First-principles data

Within r2SCAN, P at the fcc Cu Σ7 (321)[-111] symmetric tilt GB (solute on the Cu site 0.7 Å away from the interface plane, boundary area of 0.96 nm² per solute atom) (remark: this method missed its lab check) is found to have a segregation energy relative to a substitutional site in bulk Cu (negative = favorable segregation) of -0.65 eV.